Computed values

At the optB88-vdW//rev-vdW-DF2 level, *CH$_{3}$CH$_{2}$CHC → *CH$_{3}$CHCHC + *H on the Al/Ir-terminated IrAl(110) facet (remark: not checked against measurements) shows an energy of reaction with all species adsorbed separately of 0.16 eV. According to optB88-vdW//rev-vdW-DF2, CH$_{3}$CH$_{2}$CH$_{3}$_ad → CH$_{3}$CHCH$_{3}$_ad + H_ad on Al-terminated γ-TiAl (110) (remark: not checked against measurements) has an energy of reaction with all species adsorbed separately of 0.19 eV. At the RPBE//rev-vdW-DF2 level, the H$_{2}$O* + Cl* → HCl* + OH* step on the (110) surface of RhAl with mixed Al/Rh termination (remark: not checked against measurements) shows an energy of reaction with all species adsorbed separately of 0.80 eV. According to r²SCAN+rVV10//rev-vdW-DF2, the reaction NiCp(NO)* → Ni(cyclo[CCHCHCHCH])(NO)* + H* on Si-terminated NiSi2(111) (remark: this method puts whole depositions too far uphill) has an energy of reaction with all species adsorbed separately of -0.38 eV. At the rev-vdW-DF2 level, the reaction Mo((CH3)3CNH)((CH3)3CN)(NH3)* → Mo((CH3)3CN)(NH3)* + (CH3)3CNH* on Mo/N-terminated β-Mo2N(001) (remark: this method puts whole depositions too far uphill; the program warned about an electronic state) shows an energy of reaction with all species adsorbed separately of 0.66 eV. At the rev-vdW-DF2 level, the reaction MoF6* + Al* → MoF5* + AlF* on Mo(110) (remark: this method puts whole depositions too far uphill; an adsorbed state has a lower form, perhaps behind a barrier) shows an energy of reaction with all species adsorbed separately of -2.55 eV. At the optB88-vdW//rev-vdW-DF2 level, c-[C(CH(CH$_{2}$)(CH$_{3}$))CHCC(CH$_{3}$)(O)CHCH]* + O* → c-[C(CH(CH$_{2}$)$_{2}$)CHCC(CH$_{3}$)(O)CHCH]* + OH* on Ru(10$\bar{1}$5) (remark: not checked against measurements) shows an energy of reaction with all species adsorbed separately of 0.47 eV. At the optB88-vdW//rev-vdW-DF2 level, RuH(PF$_{3}$)$_{2}$(a) → RuH(PF$_{3}$)(a) + PF$_{3}$(a) on the (110) face of CsCl-prototype RuSi terminated by both Ru and Si (remark: this method puts whole depositions too far uphill) shows an energy of reaction with all species adsorbed separately of 0.11 eV. At the rev-vdW-DF2 level, dissociation of adsorbed Si$_{2}$Cl$_{6}$ into 2 adsorbed SiCl$_{3}$ on the Si-terminated CoSi$_{2}$(111) surface (remark: not checked against measurements) shows an energy of reaction with all species adsorbed separately of -1.73 eV. At the r²SCAN+rVV10//rev-vdW-DF2 level, the reaction Al(CH3)(Cp)* → Al(CH3)* + (Cp)* on Al-terminated Al3Ti(110) (remark: this method puts whole depositions too far uphill) shows an energy of reaction with all species adsorbed separately of -0.03 eV. At the optB88-vdW//rev-vdW-DF2 level, the splitting of adsorbed CH$_{3}$CH into adsorbed CH$_{2}$CH and one hydrogen adatom on the silicon-terminated (10$\bar{1}$1) plane of hexagonal MoSi$_{2}$ (remark: not checked against measurements) shows an energy of reaction with all species adsorbed separately of 0.09 eV. At the RPBE//r²SCAN+rVV10 level, the reaction SiHCl3(g) → SiCl3* + H* (dissociative adsorption) at neighbouring atoms of two dimers in one row (bare Ge and bare Ge) on bare silicon (001) wafer surface, 2×1 reconstructed (slab model with a 2.36 nm² lateral cell) (remark: not checked against measurements; a state with two lone dangling bonds may have a lower, spin-polarized form) shows a ΔE$_{rxn}$ from the separated reactants to the product of -0.55 eV. At the ωB97M-V//r²SCAN+rVV10 level, the reaction [C7H17NO2Si]H* + HfCl4 → [C7H17NO2Si]HfCl3* + HCl at a full inhibitor layer of (3-aminopropyl)triethoxysilane (bound by APTES + H* → SiC7H18NO2* + C2H6O; 1.4 per nm²) on amorphous SiO$_{2}$ surface with an OH density of 4.1 nm⁻² (1.45 nm² of surface per supercell) (remark: not checked against measurements; one patch of a glass that a learned potential made; the slab has a lower form) shows a reaction energy between isolated reactants and isolated products of 0.72 eV. At the rev-vdW-DF2 level, the elementary step cyclo[CH$_{2}$CH$_{2}$CH$_{2}$CHCH]* → cyclo[CH$_{2}$CH$_{2}$CHCHCH]* + H* on the Rh(111) surface (remark: not checked against measurements) shows an energy of reaction with all species adsorbed separately of -0.28 eV. At the RPBE//rev-vdW-DF2 level, the reaction CH3C(CH3)NH* → CH3C(CH3)N* + H* on W(110) (remark: not checked against measurements) shows an energy of reaction with all species adsorbed separately of -1.08 eV. At the rev-vdW-DF2//r²SCAN+rVV10 level, the reaction Si2H5* → SiH2* + SiH3* (decomposition of an adsorbed fragment; the group's SiH3 moves to a surface Si atom that is three or more bonds from its site, and its Si atom bonds to a surface Si atom that is two bonds from its site) at the two atoms of one dimer (Si-Si2H5 and Si-H) on otherwise clean Si(001)-(2×1) surface (slab model with a 2.36 nm² lateral cell) (remark: not checked against measurements; a state with two lone dangling bonds may have a lower, spin-polarized form; other bonds change too) shows a reaction energy (ΔE$_{rxn}$) of -0.40 eV.